Simulation summary

LaMnCuP₂(116) in I4̄m2
functional: DFT-r2SCAN
surface energy: 0.95 J/m2

HgPdP₂O₇(100) in C2/c
functional: DFT-r2SCAN
remark: may be polar
surface energy: 1.25 J/m2

HfMoO4 in Cmmm, (110) surface
functional: r²SCAN+rVV10
surface energy: 1.63 J/m2

AgCu2SbSe4 in I-4, (123) surface
functional: r²SCAN+rVV10
surface energy: 0.46 J/m2

Cu8Ga7SbO16 in P1, (-111) surface
functional: DFT-r2SCAN
remark: perhaps lowered by a distortion
surface energy: 0.64 J/m2

CaPdCu(101) in Imma
functional: DFT-r2SCAN
surface energy: 1.07 J/m2

IrZnIn(111) in Pmmm
functional: DFT-r2SCAN
surface energy: 1.27 J/m2

MgNi₁₅Si₈O₃₂(111̄) in C2/m
functional: r²SCAN+U
surface energy: 1.86 J/m2

LaScCu₄(202̄3) in P6/mmm
functional: DFT-r2SCAN
surface energy: 1.27 J/m2

Pb2BiAsTe2 in C2/c, (10-1) surface
functional: r²SCAN+rVV10
surface energy: 0.38 J/m2

ordered BeTe₀.₆Se₀.₄(100) in I4̄m2
functional: r²SCAN+rVV10
surface energy: 0.58 J/m2

NdZnPO(0001) in R3̄m
functional: DFT-r2SCAN
surface energy: 0.52 J/m2

Ti₆ON₂(110) in Pnnm
functional: DFT-r2SCAN
surface energy: 2.43 J/m2

L21 Co₂TaGa(110)
functional: r²SCAN+rVV10
surface energy: 2.90 J/m2

PrPdSb₂(101) in P4/nmm
functional: DFT-r2SCAN
surface energy: 0.78 J/m2

Zr₆ON(21̄1̄6) in R3̄
functional: DFT-r2SCAN
surface energy: 1.97 J/m2